## LiRhO2(10-14)/InP(110) stack, fit 2
r2SCAN+rVV10 results
separation work: 1.44 J/m²
d_min (film–substrate): 2.20 Å
interfacial dipole: -0.213 eV

## InP(111)B/Bi2Te2Se(0001) stack
r2SCAN+rVV10 results
separation work: 0.370 J/m²
d_min (film–substrate): 3.26 Å
interfacial dipole: 0.319 eV

## P-3m1 PtTe2(0001) on P-4m2 InGaP2(100) [zincblende (110)]
r2SCAN+rVV10 results
remark: this method failed a lab check: work of separation
separation work: 0.337 J/m²

## MgS(100)/hexagonal GaN(10-10) stack
r2SCAN+rVV10 results
separation work: 0.887 J/m²
d_min (film–substrate): 2.14 Å
interfacial dipole: -0.498 eV

## Si(110)/KLaO2(0001) stack, fit 4
r2SCAN+rVV10 results
separation work: 0.315 J/m²
d_min (film–substrate): 3.27 Å
interfacial dipole: 3.28 eV

## Cmcm NiB(010) on P42/mnm MgF2(100)
r2SCAN+rVV10 results
remark: this method failed a lab check: work of separation
separation work: 0.494 J/m²

## BaPbO3(110)/AlN(10-10) stack
r2SCAN+rVV10 results
separation work: 2.13 J/m²
d_min (film–substrate): 1.77 Å
interfacial dipole: -1.20 eV

## Fd-3m Gd2Sn2O7(110) on F-43m CdS(110)
r2SCAN+rVV10 results
separation work: 0.565 J/m²
d_min (film–substrate): 2.18 Å
interfacial dipole: -0.453 eV

## F-43m SiC(110) on C2/c Nb2O5(100)
r2SCAN+rVV10 results
separation work: 2.29 J/m²
d_min (film–substrate): 1.43 Å
interfacial dipole: -0.163 eV

## HfB2(10-11)/AlAs(110) stack
r2SCAN+rVV10 results
remark: this method failed a lab check: work of separation
separation work: 1.84 J/m²

## Au(111)/ZnSb(100) stack, fit 3
r2SCAN+rVV10 results
remark: this method failed a lab check: work of separation
separation work: 1.34 J/m²

## FePd(001)/TiC(100) stack
r2SCAN+rVV10 results
separation work: 3.51 J/m²
d_min (film–substrate): 2.00 Å
work function of FePd minus that of TiC: -0.173 eV

## NbB2(10-11)/Al(100) stack
r2SCAN+rVV10 results
separation work: 2.41 J/m²
d_min (film–substrate): 2.18 Å
work function of NbB2 minus that of Al: 0.0967 eV

## Fm-3m K2Te(111) on Pn-3m Cu2O(111)
r2SCAN+rVV10 results
separation work: 1.16 J/m²
d_min (film–substrate): 2.45 Å
interfacial dipole: -2.21 eV

## ZrSi(010)/Rh(100) stack
r2SCAN+rVV10 results
separation work: 6.35 J/m²
d_min (film–substrate): 2.42 Å
work function of ZrSi minus that of Rh: -0.655 eV

## B6P(01-12)/orthorhombic BiVO4(001) stack
r2SCAN+rVV10 results
separation work: 3.07 J/m²
d_min (film–substrate): 1.42 Å
interfacial dipole: -0.176 eV

## hexagonal C(0001)/Li3P(0001) stack
r2SCAN+rVV10 results
remark: this method failed a lab check: work of separation
separation work: 0.339 J/m²

## In(101)/Zr2Ni(110) stack, fit 4
r2SCAN+rVV10 results
separation work: 2.89 J/m²
d_min (film–substrate): 2.63 Å
work function of In minus that of Zr2Ni: 0.342 eV

## I4/mmm TaNi2(112) on P63/mmc Ru(0001), fit 3
r2SCAN+rVV10 results
separation work: 4.99 J/m²
d_min (film–substrate): 2.36 Å
work function of TaNi2 minus that of Ru: -0.605 eV

## I4/mmm KrF2(112) on R-3m KNdS2(10-14), fit 2
r2SCAN+rVV10 results
separation work: 3.72 J/m²
d_min (film–substrate): 1.66 Å
interfacial dipole: 3.86 eV

## Zr3AlN(010)/ZrRu(110) stack, fit 2
r2SCAN+rVV10 results
separation work: 3.64 J/m²
d_min (film–substrate): 2.70 Å
work function of Zr3AlN minus that of ZrRu: -0.348 eV

## Pm-3m CoGa(110) on Cmcm NiB(111)
r2SCAN+rVV10 results
separation work: 3.53 J/m²
d_min (film–substrate): 1.99 Å
work function of CoGa minus that of NiB: -0.378 eV

## Ba2SnO4(001)/NbFeSb(110) stack, fit 2
r2SCAN+rVV10 results
separation work: 1.18 J/m²
d_min (film–substrate): 1.86 Å
interfacial dipole: -3.57 eV

## cubic C(100)/Cu2CdGeSe4(001) stack
r2SCAN+rVV10 results
separation work: 1.20 J/m²
d_min (film–substrate): 1.90 Å